DFT results

a dielectric-dependent hybrid+SOC predicts that barium stannate/Ba0.5Pb0.5HfO3, coherently strained to (001)-oriented BaSnO3 has a barrier height for holes going from BaSnO3 to Ba0.5Pb0.5HfO3 of -0.892 eV, a computed energy gap of BaSnO3 of 3.03 eV and a computed energy gap of Ba0.5Pb0.5HfO3 of 4.46 eV.
r²SCAN with HSE06 band edges predicts that BaSi6 on Si(001) has an n-type SBH of 0.581 eV and a p-type SBH of 0.538 eV.
a dielectric-dependent hybrid+SOC predicts that lead titanate/sodium antimonate, coherently strained to (001)-oriented NaSbO3 has a barrier height for holes going from PbTiO3 to NaSbO3 of 2.34 eV, a computed energy gap of PbTiO3 of 2.22 eV and a computed energy gap of NaSbO3 of 3.82 eV.
r2SCAN predicts that cubic HfTiReAl (No. 216) has an incompressibility of 173 GPa.
HSE06+SOC predicts that InP/AlAs0.5P0.0625Sb0.4375 on InP(001) has a barrier height for electrons going from InP to AlAs0.5P0.0625Sb0.4375 of 0.516 eV, a barrier height for holes going from InP to AlAs0.5P0.0625Sb0.4375 of -0.396 eV, a computed energy gap of InP of 1.38 eV and a computed energy gap of AlAs0.5P0.0625Sb0.4375 of 1.50 eV.
r²SCAN+rVV10 gives the tetragonal zinc silicon arsenide (110)/tetragonal AlGaAs2(100) [zincblende (110)] interface a work of separation W_sep of 1.84 J m-2, a shortest distance across the interface of 2.39 angstrom and an interface dipole Δ of 0.169 eV.
As measured, WC (P-6m2) has a density of 15.77 g/cm³ (X-ray). As measured, WC (hexagonal, P-6m2) has a cohesive energy of 8.31 eV per atom (atomization energy from thermochemical data at 298 K). r2SCAN predicts that tetragonal WC (No. 109) has a density of 15.62 g/cc, a ΔE vs. competing phases of 14 meV atom⁻¹, an E_coh per atom of 7.95 eV/atom and a D(E_F) of 0.03 per eV per atom.
r²SCAN+rVV10 with HSE06 band edges gives scandium(0001) on top of β-YF3-structured yttrium fluoride (010) an n-type SBH of 2.70 eV.